Computed values

Task: estimate the r2SCAN+rVV10 result for InMe3 adsorbed on fluorinated bixbyite Y2O3(111), with 3.1 bridging F per nm² (coverage 0.52 per nm², intact).
Answer: E_def(surface) 0.19 eV, adsorbate preparation energy 0.25 eV, adsorbate-surface interaction energy relative to the deformed fragments -2.22 eV and nonlocal vdW term of the adsorption energy -0.44 eV

Q: What does r2SCAN+rVV10 give for phenol adsorbed on α-cristobalite SiO2(101) with 4.9 single silanols per nm² (coverage 0.61 per nm², intact)?
A: The E_def(surface) is 0.18 eV, the adsorbate preparation energy is 0.02 eV, the adsorbate-surface interaction energy relative to the deformed fragments is -1.10 eV and the nonlocal vdW term of the adsorption energy is -0.27 eV.

Task: estimate the r2SCAN+rVV10 result for C2H4 adsorbed on Si(111), with one CH3 on each top Si atom (coverage 0.87 per nm², intact) (remark: at best metastable, as a reacted form is lower in r2SCAN+rVV10).
Answer: E_def(surface) 0.00 eV, adsorbate preparation energy 0.00 eV, adsorbate-surface interaction energy relative to the deformed fragments -0.16 eV, nonlocal vdW term of the adsorption energy -0.10 eV, ZPE change on adsorption 0.02 eV and harmonic wavenumber of the highest-frequency adsorbate mode 3218 cm-1

Task: estimate the r2SCAN+rVV10 result for B(OiPr)3 adsorbed on bare Cu(111) (coverage 0.67 per nm², intact).
Answer: E_def(surface) 0.00 eV, adsorbate preparation energy 0.15 eV, adsorbate-surface interaction energy relative to the deformed fragments -1.21 eV and nonlocal vdW term of the adsorption energy -0.82 eV